Simulation summary

Within LAK on r2SCAN geometries, an O atom (bonded to 3 In and 1 Zn; 2.83 Å from the defect) at an O vacancy (charge 0; the missing O was bonded to 2 In, 1 Ga and 1 Zn; nearest metals Zn at 1.7 Å, Ga at 1.7 Å, In at 2.4 Å, In at 2.4 Å and Ga at 3.3 Å) in amorphous In-Ga-Zn-O (In:Ga:Zn = 4:1:1) (remark: such values missed their lab check; a learned potential made the glass) is found to have a nuclear quadrupole coupling constant C_Q of ¹⁷O of 3.78 MHz.

Within r2SCAN-D4//ωB97X-D3(BJ), the reactant complex of the gas-phase ligand exchange SiH2(CH3)(N(CH3)2) + Al(CH3)3 → SiH(CH3)2(N(CH3)2) + AlH(CH3)2 (singlet) (remark: not checked against measurements) is found to have an enthalpy minus the summed enthalpies of the isolated reactants, all at 298 K of -98.2 kJ/mol.